Computed values

## rhombohedral germanium telluride, La on the Ge site
DD-RSH-CAM results
distance from the La atom to its nearest neighbour, Te (charge +1): 3.15 Å
displacement of the La atom from the lattice site (charge +1): 0.33 Å